HSE06 hybrid DFT run on HfO2 [Pca21], Si on Hf's site next to interstitial H finished: total magnetic moment in charge state +1 = 0 μB, total magnetic moment in charge state -1 = 0 μB
HSE06 hybrid DFT run on beta-Ga2O3 [C2/m], C on O's site next to In on Ga's site finished: total magnetic moment in charge state +3 = 1 μB, total magnetic moment in charge state 0 = 0 μB, total magnetic moment in charge state -1 = 1 μB, total magnetic moment in charge state -2 = 0 μB